Computed values

PBEsol ΔSCF on r²SCAN+rVV10 geometries predicts that a surface Ni atom (bonded to 5 Al and 4 Ni, and to Cl of the adsorbate; 0.2 Å below the adsorbate-free surface's top heavy atom; one of 2 alike) beside reacted ClF3 (split into Cl (on Al and Ni) and 3 × F (on Al)) on bare NiAl(110) (coverage 1.08 per nm²) (remark: its lab check passed, but had no case like this; other products may be lower) has a Ni 2p3/2 binding energy (referenced to the Fermi level, calibrated to one measured line) of 852.31 eV and a ΔEB(Ni 2p3/2) relative to the substrate line of -0.56 eV.
r²SCAN ΔSCF on r²SCAN+rVV10 geometries predicts that a surface Ni atom (bonded to H and 4 Si; 0.1 Å above the adsorbate-free surface's top heavy atom) beside reacted SiH2I2 (split into SiH2 (on Ni and Si), I (on Ni) and I (on Si)) on bare NiSi(010), in the setting Pnma, whose b is the shortest axis (coverage 0.89 per nm²) (remark: its lab check passed, but had no case like this; the thin slab distorts; the surface is metastable, as it has a lower form; its calibration, in a metal, may not carry over; other products may be lower) has a Ni 2p3/2 binding energy (referenced to the Fermi level, calibrated to one measured line) of 852.99 eV.